Pb$_5$HgS$_6$ in C2/m, +1.6% biaxial strain in the (001) plane
functional: PBEsol
energy relative to the unstrained structure: 2.652 meV/atom
average in-plane stress (σ$_{xx}$ + σ$_{yy}$)/2 (tensile > 0): 1.124 GPa

cristobalite-type GeO$_2$ in P4$_1$2$_1$2
functional: r2SCAN-L
CBM effective mass: 0.45 m0